tetragonal Nb2Cu (space group No. 129) / DFT-r2SCAN / optical reflectivity R at 450 nm: 60 % / optical reflectivity R at 550 nm: 59 % / optical reflectivity R at 633 nm: 61 % / optical reflectivity R at 650 nm: 62 %
La3OS2 (space group P-3m1) / DFT-r2SCAN / occupation n_3p per S atom: 4.4 / EF-referenced center of mass of the occupied S 3p partial DOS: -4.62 eV
CsNaHg2F8 (space group P-1) / DFT-r2SCAN / Hg spin moment magnitude (with SOC): 0.32 μ_B / F spin moment magnitude (with SOC): 0.16 μ_B
rhombohedral BaMg2Zn9 (space group No. 166) / DFT-r2SCAN / interband imaginary permittivity ε″ at 0.5 eV: 101 / interband imaginary permittivity ε″ at 0.75 eV: 77 / interband imaginary permittivity ε″ at 1 eV: 66 / interband imaginary permittivity ε″ at 1.25 eV: 53 / interband imaginary permittivity ε″ at 1.5 eV: 42 / interband imaginary permittivity ε″ at 2 eV: 38
monoclinic Pa2CTe2 (space group No. 12) / DFT-r2SCAN / V/N: 25 Å³ per atom
Er2Ge2O7 (space group P41212) / DFT-HSE06 (remark: 4f levels left out) / calculated bandgap energy: 5.8 eV
rhombohedral CoC34O4 (space group No. 166) / r2SCAN+rVV10 / energy above the hull (EAH): 407 meV/atom / cohesive energy: 6.97 eV per atom / crystallographic density Dx: 1.97 g/cm3
monoclinic Ca2Cu(PO4)2 (space group No. 12) / DFT-r2SCAN / elastic constant C44: -3.6 GPa / elastic constant C55: 33.5 GPa / elastic constant C66: 22.2 GPa / elastic constant C15: -5.0 GPa / elastic constant C25: 7.3 GPa / elastic constant C35: -5.4 GPa
rhombohedral Bi6ZrO12 (space group No. 148) / DFT-r2SCAN / magnitude of the Zr quadrupole coupling constant: 14.3 MHz / highest Zr NQR frequency: 4.29 MHz
monoclinic K2Ca3F8 (space group No. 12) / DFT-r2SCAN / electron effective mass along [100]: 0.65 mₑ / electron effective mass along b: 0.65 mₑ / electron effective mass perpendicular to the ab plane: 0.66 mₑ
TaNi3Se4 (space group P-43m) / DFT-r2SCAN / V/N: 21 Å³ per atom
tetragonal Ta4GeB (space group No. 124) / DFT-r2SCAN / volume-normalized absorption cross section of a small nanosphere in water (400–700 nm): 11 μm²/μm³ / volume-normalized absorption cross section of a small nanosphere in water (700–1350 nm): 4.5 μm²/μm³
hexagonal CaRh3SnSi (space group No. 187) / DFT-r2SCAN / elastic constant C11: 188 GPa / elastic constant C12: 82.3 GPa / elastic constant C13: 118 GPa / elastic constant C33: 294 GPa / elastic constant C44: 73.2 GPa
Y5AuSe4 (space group I4/m) / DFT-r2SCAN / product of resistivity and electron mean free path along the least favourable axis: 78.4 ×10⁻¹⁶ Ω m²
CaCeI6 (space group C2/c) / r2SCAN+rVV10 / energy above the hull (EAH): 44 meV/atom / cohesive energy: 3.39 eV per atom / crystallographic density Dx: 4.50 g/cm3 / ΔEf with SOC: -1.475 eV per atom
triclinic C13H16N2O2S (space group No. 2) / r2SCAN+rVV10 / energy above the hull (EAH): 148 meV/atom / cohesive energy: 4.79 eV per atom / crystallographic density Dx: 1.42 g/cm3
MgFeB4 (space group Pbam) / DFT-r2SCAN / largest local spin moment inside an integration sphere: 1.07 μ_B / energy change from the most favourable altermagnetic order to the most favourable competing order: -25 meV per magnetic atom
Ca2Ru2Ga3 (space group C2/m) / DFT-r2SCAN / elastic constant C46: 9.1 GPa
tetragonal Ca2Ni3RuP4 (space group No. 115) / DFT-r2SCAN / elastic shear modulus: 58.8 GPa / Young's modulus: 153 GPa / Poisson's ratio ν: 0.30 / crystallographic density Dx: 5.46 g/cm3 / bulk modulus of elasticity: 128 GPa / elastic anisotropy index Aᵁ: 0.19
LuNi5 (space group P6/mmm) / DFT-r2SCAN / elastic constant C11: 277 GPa / elastic constant C12: 123 GPa / elastic constant C13: 104 GPa / elastic constant C33: 341 GPa / elastic constant C44: 78.6 GPa
Sc4InN2S (space group P-6m2) / DFT-r2SCAN / bulk modulus K: 124 GPa
Rh2MoO6 (space group P42/mnm) / DFT-r2SCAN / occupation n_4d per Rh atom: 7.2 / EF-referenced center of mass of the occupied Rh 4d partial DOS: -2.99 eV / occupation n_4d per Mo atom: 3.4 / EF-referenced center of mass of the occupied Mo 4d partial DOS: -5.52 eV / occupation n_2p per O atom: 4.8 / EF-referenced center of mass of the occupied O 2p partial DOS: -4.83 eV
triclinic CsKSiOSe2 (space group No. 2) / r2SCAN+rVV10 / ΔHf: -1.7 eV per atom
rhombohedral Sr3Y3MgS8 (space group No. 166) / r2SCAN+rVV10 / ΔHf: -2.3 eV per atom
orthorhombic Sc2ZrIr3 (space group No. 65) / DFT-r2SCAN / V/N: 17 Å³ per atom
monoclinic sodium trisilicate (Na2Si3O7) (space group No. 14) / DFT-r2SCAN / elastic shear modulus: 30.6 GPa / Young's modulus: 77.8 GPa / Poisson's ratio ν: 0.27 / crystallographic density Dx: 2.49 g/cm3 / bulk modulus of elasticity: 55.9 GPa / elastic anisotropy index Aᵁ: 0.41
rhombohedral Sc3C2 (space group No. 167) / DFT-r2SCAN / interband ε2 averaged over 800–2500 nm: 9.6
orthorhombic sodium tetraiodoaluminate (NaAlI4) (space group No. 62) / r2SCAN+rVV10 / electron effective mass along b: 0.42 mₑ / c-axis electron effective mass: 3.0 mₑ / electron effective mass along [100]: 4.2 mₑ
tetragonal La4Ir2Pt (space group No. 122) / DFT-r2SCAN / reflectance dip wavelength: 590 nm / reflectance R(λ_dip): 39 %
Y4AlSe3 (space group Cmmm) / r2SCAN+rVV10 / volume-normalized absorption cross section of a small nanosphere in water (400–700 nm): 26 μm²/μm³ / volume-normalized absorption cross section of a small nanosphere in water (700–1350 nm): 10 μm²/μm³
orthorhombic Hf3Pd4Zn4 (space group No. 71) / DFT-r2SCAN / CIELAB lightness L*: 79 / color coordinate a*: -1 / b* (CIELAB color): 7 / chroma C*: 8
rhombohedral Cs3Rb3SrI8 (space group No. 166) / r2SCAN+rVV10 / energy above the hull (EAH): 30 meV/atom / cohesive energy: 3.00 eV per atom / crystallographic density Dx: 3.55 g/cm3 / ΔEf with SOC: -1.756 eV per atom